First-principles data

DFT-PBEsol predicts that Y2CoPtC (P4/mmm) has a DOS within ~0.2 eV of E_F of 0.460 states/eV per atom, a Hill shear modulus of 62.79 GPa, an aggregate Young's modulus Y (VRH) of 163.3 GPa, an elastic stiffness constant C11 of 242.7 GPa, an elastic stiffness constant C12 of 66.13 GPa and an elastic stiffness constant C13 of 60.65 GPa.